DFT results

L12 In3Sc; r2SCAN meta-GGA; near-Fermi-level density of states (DOS, window half-width ≈ 0.4 eV) 0.374 states/eV per atom
AlB2-type ZrB2 (P6/mmm), neutral Zr vacancy, 24-atom cell; DFT-LDA; near-Fermi-level density of states (DOS, window half-width ≈ 0.4 eV) 0.194 states/eV per atom
TiAl2 (I41/amd), Pb substituting for Al (next to 6 Al and 6 Ti), 1 in 16; r2SCAN meta-GGA; near-Fermi-level density of states (DOS, window half-width ≈ 0.4 eV) 0.448 states/eV per atom
hexagonal WC (P-6m2), O substituting for C, under -1.5% of biaxial strain in the (0001) plane, 1 in 18; DFT (PBEsol); near-Fermi-level density of states (DOS, window half-width ≈ 0.4 eV) 0.105 states/eV per atom
Hf2Si8TiW (#21); SCAN; near-Fermi-level density of states (DOS, window half-width ≈ 0.4 eV) 0.288 states/eV per atom
MoS3SeTa (#156), point defect Sc(Ta), 1/4 substitution; PBE+D3(BJ); near-Fermi-level density of states (DOS, window half-width ≈ 0.4 eV) 0.276 states/eV per atom
Ba2NbO6Zr (#123), point defect N(O) (next to 2 Nb), 1/24 substitution; r2SCAN meta-GGA; near-Fermi-level density of states (DOS, window half-width ≈ 0.4 eV) 0.176 states/eV per atom
HfMo4Zr (#216), point defect Zr(Hf)^{0}, simulation box of 24 atoms; DFT (PBE); near-Fermi-level density of states (DOS, window half-width ≈ 0.4 eV) 0.620 states/eV per atom